First-principles data

Formula & Space group & System & Method & Remark & Surface energy [J/m2] & lab value \\
\hline
stishovite (silicon(IV) oxide) & - & (110) facet, 15.0 Å film & LDA & doubtful: it includes the strain energy of another functional's geometry & 1.6 & SiO2 (amorphous): mean surface energy = 0.259 J/m² (296 K, surface in air, HF solution calorimetry) \\
Co2NiSi6 & Immm & (100) surface, 7.6 Å film & PBE & - & 1.6 & - \\
face-centered cubic elemental ruthenium(111) slab & - & 13.2 Å film & PBEsol & doubtful: it includes the strain energy of another functional's geometry & 2.7 & - \\
SnFeAs(100) slab & Pmn2$_{1}$, no. 31 & 7.5 Å film & PBEsol & doubtful & 1.2 & - \\
nadorite (PbSbO$_{2}$Cl) & - & (100) facet, 8.5 Å film & PET-OMat-S (machine-learned potential) & - & 0.5 & - \\
Rb2NiTe2 & Immm & (010) surface, 16.3 Å film & rev-vdW-DF2 & doubtful: it includes the strain energy of another functional's geometry & 0.4 & - \\
TiWMoNi & F-43m & (110) surface, 6.6 Å film & PBE & - & 2.3 & - \\
AlN & F-43m & (110) surface, 7.7 Å film & PBE & doubtful: it includes the strain energy of another functional's geometry & 2.3 & - \\
MoPt2-type Ni$_{2}$V(001) slab & - & 7.5 Å film & MACE-MPA-0 (machine-learned potential) & - & 2.6 & - \\
CrTaC2 & R-3m & (10-10) surface, 5.3 Å film & PBEsol & - & 3.1 & - \\
PbSiC2 & R3m & (11-20) surface, 8.5 Å film & PBEsol & - & 1.4 & - \\
fcc metallic silver(111) slab & - & 21.5 Å film & SCC-DFTB (tight binding) & - & 1.1 & Ag (Fm-3m): mean surface energy = 1.14 J/m² \\
Ga$_{3}$In$_{2}$As$_{5}$(100) slab & C2, no. 5 & 4.6 Å film & MACE-MPA-0 (machine-learned potential) & - & 0.7 & - \\
NiCoFe$_{2}$(110) slab & Pmmm, no. 47 & 5.9 Å film & LDA & - & 2.9 & - \\
molybdenum diphosphide(010) slab & Cmc2$_{1}$, no. 36 & 16.7 Å film & PBEsol & - & 1.6 & - \\
zirconium titanate(001) slab & P2/c, no. 13 & 7.7 Å film & LDA & - & 1.3 & - \\